Calculated properties

We ran PBE0-D3(BJ) on r2SCAN+rVV10 geometries on the reaction Ti-O + HCl → Ti-Cl + H-O of one molecule with one Ti-O bond in a-TiO2 (one bond chosen for a low-lying TS, d(Ti–O) = 1.92 Å, ∠Ti–O–Ti = 101° and 131° from this bond, 5 O on the attacked Ti, 3 Ti on the leaving O) (remark: not checked against measurements; a learned potential made the glass; the search is unsure in glasses with a metal) and found that its energy of the unreacted molecule adjacent to the bond vs. the isolated molecule and guest-free glass is 0.25 eV.
When the reaction Ni(iPr-dad)2(g) + 9 HCHO(g) → Ni(s) + 7 CH3CCH(g) + 4 HCN(g) + 9 H2O(g) (iPr-dad: 1,4-diisopropyl-1,4-diazabutadiene) is calculated with ωB97M-V with measured sublimation enthalpies (remark: this method missed its lab check), the enthalpy of reaction at 298 K is 6.95 eV.
When an As antisite on the Ga site complexed with substitutional Mg on the Ga site in GaAs (charge -1, atom: Mg with 4 As at 2.53 to 2.55 Å, part of the defect) is calculated with DFT-r2SCAN, the ground-state Bader charge of Mg is 1.53 e.
We ran transition-state theory on r2SCAN+rVV10 on the etch step (*O)SiF3 + H2O(g) → *OH + SiF3(OH)(g) (H2O breaking the last Si-O back bond; once the site has reacted with 2 HF) on amorphous SiO2 with a free OH density of 1.4 nm⁻² (surface Si with pre-reaction bonds to F of 1.56, 1.57 and 1.58 Å and to O of 1.59 Å, of which the 1.59 Å one breaks, lateral cell area 1.45 nm²) (remark: this method missed its lab check on barriers; a higher saddle may lie on the way; one patch of a glass that a learned potential made; one site of one small amorphous model; the surface is metastable, as it has a lower form) and found that its log10 of the forward rate per vacant site (s⁻¹) from the gas at a reactant partial pressure of 1 Torr and 25 °C is -5.0, its log10 of the forward rate per vacant site (s⁻¹) from the gas at a reactant partial pressure of 1 Torr and 250 °C is -2.3, its log10 of the forward rate per vacant site (s⁻¹) from the gas at a reactant partial pressure of 1 Torr and 600 °C is -0.8, its log₁₀ of the surface reaction rate constant k (s⁻¹) from the adsorbed state at 25 °C is -3.9, its log₁₀ of the surface reaction rate constant k (s⁻¹) from the adsorbed state at 250 °C is 2.7 and its log₁₀ of the surface reaction rate constant k (s⁻¹) from the adsorbed state at 600 °C is 6.2.
When the reaction O-H* + O-SiH(NMe2)2* → (O)2SiH(NMe2)* + HNMe2 (later ligand exchange; following O-H* + SiH(NMe2)3 → O-SiH(NMe2)2* + HNMe2; the grafted Si is bonded to one O of the surface) on hydroxylated m-HfO2(-111) surface with 2.3 nm⁻² terminal and 2.3 nm⁻² bridging OH (1.31 nm² supercell) is calculated with rev-vdW-DF2//r2SCAN+rVV10 (remark: not checked against measurements; other bonds change too), the energy of reaction including desorption of the gaseous product is 0.63 eV.
We ran DFT-r2SCAN on Sn at a substitutional site complexed with a lattice vacancy in Au (most stable configuration on the diffusion path) (remark: a rival form or path lies close; the same calculation in PBEsol missed its lab check) and found that its lowest eigenvalue of the elastic dipole tensor (positive for lattice expansion) is -3.3 eV, its intermediate eigenvalue of the elastic dipole tensor (positive for lattice expansion) is -2.8 eV and its largest eigenvalue of the defect force-dipole tensor (positive when the defect expands the lattice) is -2.7 eV.
When an excess Ag atom in non-crystalline Al3O3N (charge state q = +1, electron chemical potential at midgap, average over the cells' most stable sites) is calculated with r2SCAN+rVV10 on r2SCAN geometries (remark: not checked against measurements; a learned potential made the glass), the solution energy relative to bulk Ag is 1.59 eV and the insertion energy relative to an isolated Ag atom is -1.58 eV.
We ran DD-PBE0 on HSE06 geometries on substitutional Ca on the Al site complexed with substitutional Sc on the Al site in AlN (charge +1, spin 1, about Cs symmetry, nucleus: Sc with 4 N at 2.02 to 2.08 Å, part of the defect, 4.7 Å from the atom with the most spin) and found that its net unpaired spin inside the atomic Voronoi polyhedron is 0.000 electrons.
When gaseous SnH(CF3) (name: hydrido(trifluoromethyl)tin) is calculated with G0W0@ωB97X-D3(BJ)//ωB97X-D3(BJ) (remark: not checked against measurements), the negative of the energy of occupied level 8 relative to vacuum, counted from the highest, degenerate levels grouped is 19.3 eV, the negative of the energy of occupied level 9 relative to vacuum, counted from the highest, degenerate levels grouped is 22.8 eV, the negative of the energy of occupied level 10 relative to vacuum, counted from the highest, degenerate levels grouped is 37.4 eV and the negative of the energy of occupied level 11 relative to vacuum, counted from the highest, degenerate levels grouped is 39.8 eV.
When an O atom (bonded to 1 Ga and 2 Zn; 2.84 Å from the defect) at an O vacancy holding one H (charge +1; as H on metal; the missing O was bonded to 1 Ga and 3 Zn; nearest metals Zn at 2.0 Å, Zn at 2.0 Å, Ga at 2.1 Å, Zn at 2.1 Å and Ga at 3.2 Å) in amorphous gallium-zinc oxide (1:1 Ga:Zn) is calculated with LAK on r2SCAN geometries (remark: such values missed their lab check; a learned potential made the glass), the oxygen-17 quadrupolar coupling C_Q is 3.91 MHz.
When substitutional Ti on the Mg site complexed with a Mg vacancy in MgO (charge +2, spin 1, about C2v symmetry, nucleus: O with 5 Mg at 2.13 to 2.24 Å, with the most spin, mean of 2 alike) is calculated with DFT-HSE06 (remark: HSE06, which gave the structure, may spread the hole too far), the ¹⁷O Fermi contact term is -22.7 MHz, the ¹⁷O dipolar hyperfine coupling T (A∥ = a_iso + 2T) is -55.9 MHz, the ¹⁷O quadrupole coupling constant is -14.1 MHz, the asymmetry parameter η is 0.04, the net unpaired spin inside the atomic Voronoi polyhedron is 0.757 electrons and the l = 0 projected spin population in the atom's PAW sphere is 0.011 electrons.
We ran DFT-PBEsol on the band of the Si-H stretch of SiH bonded to Ge and two Si (one mode per cell) at the reacting site after the step Br* + H* → HBr(g) (at two bonded surface atoms (Ge-Br and Ge-H)) on otherwise hydrogen-covered silicon (110) face (cell area 1.3 nm²) (remark: not checked against measurements; the product may have lower forms) and found that its surface-normal component of the infrared intensity per cell is 6.7 km/mol.
We ran a mean-field microkinetic model on rev-vdW-DF2 (worse than guessing on published processes) on thermal ALD of Ru on Ru(0001) using RuH2(PF3)4 and (CH3)2NNH2 (doses: 10 Pa for 2 s then 100 Pa for 10 s, with 5 s purges) (remark: this model missed its lab check; unlimited, CVD-like growth from an endless supply of gas) and found that its net Ru atom uptake per ALD cycle at 400 °C is 0.77 atoms/nm².
When the gas-phase abstraction CuCl + GeH3 → Cu + GeH3Cl is calculated with PBE0-D3(BJ)//ωB97X-D3(BJ) (remark: the same calculation in ωB97M-V missed its lab check on transition metals' reaction enthalpies), the enthalpy change of the reaction at 298 K is -52.4 kJ/mol.
When Fe(i) migration in hexagonal NbSi2 [P6_222] is calculated with DFT-r2SCAN, the QTAIM charge of Fe in the ground-state configuration is -1.46 e, the magnetic moment of Fe in the lowest-energy state is 1.14 μB, the relaxation volume in the lowest-energy state is 13.7 Å3, the minimum Fe-Si distance in the ground state is 2.12 Å and the minimum Fe-Nb distance in the ground state is 2.67 Å.
When interstitial Ca in alpha-BeO (most stable configuration on the diffusion path) is calculated with DFT-r2SCAN (remark: depends on the cell's size; not checked against measurements), the relaxation volume ΔV_rel of the +2 charge state, Fermi energy at the valence band edge is 23.6 Å3 and the V_rel (q = +2, EF = CBM) is 39.4 Å3.
When an adlayer of CN on Al/Cu-terminated η2-CuAl(001) (axes b < c < a) (1.23 nm² cell) is calculated with rev-vdW-DF2 (remark: lies above a mixture of thinner and denser layers in rev-vdW-DF2), the work function at a coverage of 4.9 per nm² is 5.43 eV and the average net Bader charge on each adsorbate at 4.9 nm^-2 is -0.96 e.
When C diffusion in fcc Cu (bulk) is calculated with DFT-r2SCAN (remark: this method missed its lab check), the activation enthalpy of diffusion, including any defect formation enthalpy is 1.16 eV.
We ran r2SCAN+rVV10 on a short-circuited TaC(111)/Ga0.67Sc0.33N(0001)/TaC(111) capacitor with a wurtzite film and Ta-terminated electrodes (8-cation-layer film, minority cations ordered in zigzag chains, rocksalt TaC electrodes strained to the film lattice, monodomain with sharp interfaces, at the contact where P points away from the electrode) (remark: not checked against measurements) and found that its out-of-plane separation Δz between the film's outermost cations and the electrode's terminating plane is 2.65 Å, its buckling of the first electrode layer is 0.03 Å, its areal charge density σ of the nearer electrode half from Bader analysis is 4.06 e/nm², its average Bader charge of the film's outermost N atoms is -1.70 e and its maximum protrusion of film nitrogen beyond the film's outermost cations is 0.60 Å.
When interstitial H complexed with interstitial H in romarchite (SnO) (charge +2, C1 symmetry, local vibrational mode: the 3rd highest of 6, a bend or wag of H across its bond to O) is calculated with RPBE at r2SCAN's lattice (remark: the structure may be metastable in r2SCAN), the harmonic vibrational frequency is 1004 cm-1.
When gaseous La(OEt)3 (name: triethoxolanthanum) is calculated with binary-encounter-Bethe (BEB) theory on Hartree-Fock orbitals with an ωB97M-V threshold (remark: not checked against measurements), the kiz (Maxwellian, Te = 2 eV) is 6.1e-16 m³/s, the kiz (Maxwellian, Te = 3 eV) is 4.9e-15 m³/s, the kiz (Maxwellian, Te = 5 eV) is 3.2e-14 m³/s and the kiz (Maxwellian, Te = 10 eV) is 1.7e-13 m³/s.
When the gas-phase dissociative ionization e⁻ + Al(CH2Ph)Cl2 → Al(CH2Ph)Cl + Cl⁺ + 2 e⁻ is calculated with CCSD(T)//ωB97X-D3(BJ) (remark: not checked against measurements), the thermochemical threshold Eth(0 K) is 17.98 eV.
When the band of the antisymmetric C-H stretch of CH3 bonded to C (the highest in wavenumber of 3 such; one mode per cell) at the reacting site after the step ZnEt2 → ZnEt* + Et* on clean Mo(110) (cell area 1.1 nm²) is calculated with rev-vdW-DF2 (remark: such values missed their lab check in r2SCAN+rVV10; the product may have lower forms), the harmonic frequency is 3034 cm-1.
We ran DFT-PBEsol on Bi_2 cluster on 1L-MoSe2 (most stable structure located, not reacted with the substrate) (remark: the same calculation in r2SCAN+rVV10 missed its lab check) and found that its energy gain per atom on clustering of isolated adatoms (positive if clustering is favourable) is 1.31 eV, its detachment energy of one atom to an isolated adatom is 2.63 eV and its per-atom atomization energy of the supported cluster, to free atoms and the bare surface is 1.67 eV.
We ran PBEsol on rescaled r2SCAN geometries on Br trapped at a vacancy in cubic Al [Fm-3m] (exposed to Br2 gas at 1 bar, equilibrium vacancy population, compound formation suppressed) (remark: not checked against measurements) and found that its base-10 logarithm of the solid solubility of bromine at 100 °C in atoms per matrix atom is -23.9, its base-10 logarithm of the solid solubility of bromine at 400 °C in atoms per matrix atom is -14.9 and its base-10 logarithm of the solid solubility of bromine at 800 °C in atoms per matrix atom is -10.7.
When an O vacancy with added H near the interface of HfO2 on GaN(0001) (0.8 Å into the amorphous HfO2 from interface 1, the Ga face, (0001), of GaN against HfO2) is calculated with DFT-r2SCAN (remark: one site in one model; the passivant doesn't stay bonded at the defect; includes a wider rearrangement of the stack; the same calculation in HSE06 missed its lab check), the ε(+3/+1) − E_VBM, GaN is 0.83 eV.
We ran DFT-r2SCAN on In_As in the vicinity of the HfO2/InAs(001) (In-terminated) interface (5.0 Å into the InAs from interface 2, the lower cation-terminated (001) face of InAs against HfO2, at a site bonded to 4 In, Fermi level at the VBM of InAs, against tetragonal In and grey As) (remark: one site in one model; not checked against measurements) and found that its formation energy of the defect with charge q = +2 is 2.59 eV, its formation energy of the defect with charge q = +1 is 2.32 eV, its formation energy of the defect with charge q = 0 is 2.33 eV, its formation energy of the defect with charge q = -1 is 2.62 eV and its formation energy of the defect with charge q = -2 is 3.23 eV.
When an O vacancy with added H and OH near the interface of SiO2 on Si(001) (model 3) (in the amorphous SiO2, 5.6 Å away from interface 1) is calculated with DFT-HSE06 (remark: one site in one model), the net spin magnetic moment in charge state 0 is 0.00 μB.
When N diffusion along the coincidence interface of Cu(111) with Ru(0001) (matched at 13:12 surface cells, rotated by 16.1°, Ru strained by -2.7% and -2.7%) is calculated with DFT-r2SCAN (remark: this method missed its lab check; an idealized interface; metastable, as the host can rebuild around the defect), the relative energy of substitutional N, referenced to the most stable N state there is 0.69 eV.
We ran HSE06-D3(BJ)//r2SCAN+rVV10 on the reaction N-AlEt2* + N2H4 → N-AlEt(NHNH2)* + C2H6 (co-reactant's ligand exchange; following N-H* + AlEt3 → N-AlEt2* + C2H6; the grafted Al is bonded to one N and two NH2 of the surface) on β-Si3N4(0001) surface with 6.0 NH2/nm² and 6.0 NH/nm² (1.50 nm² supercell) (remark: r2SCAN+rVV10 missed its lab check on barriers; a higher saddle may lie on the way) and found that its ΔE‡ relative to the adsorbed reactants is 1.50 eV, its E(TS) − E(separated reactants) is 0.99 eV and its backward activation energy from the adsorbed product complex is 2.11 eV.
When a Ga atom (bonded to 5 O; to 4 O without the defect; 3.79 Å from the defect) at an O vacancy (charge 0; the missing O was bonded to 1 Ga and 3 Zn; nearest metals Zn at 1.6 Å, Ga at 1.6 Å, Zn at 2.4 Å, Zn at 2.4 Å and Ga at 3.2 Å) in amorphous Ga-Zn oxide (Ga:Zn = 1:5) is calculated with HSE06 on r2SCAN geometries (remark: such values missed their lab check; a learned potential made the glass), the ⁷¹Ga C_Q is 8.0 MHz.
When substitutional Hf on the Pb site in orthorhombic PbZrO3 [Pbam] (at the 4g position with 4 O nearest neighbors at 2.50 Å on average) is calculated with DFT-HSE06, the shortest Hf–O separation, defect charge +2 is 2.09 Å, the Hf dopant offset from the lattice site at q = +2 is 0.49 Å, the shortest Hf–O separation, defect charge 0 is 2.02 Å, the Hf dopant offset from the lattice site at q = 0 is 0.51 Å, the shortest Hf–O separation, defect charge -1 is 2.01 Å and the Hf dopant offset from the lattice site at q = -1 is 0.48 Å.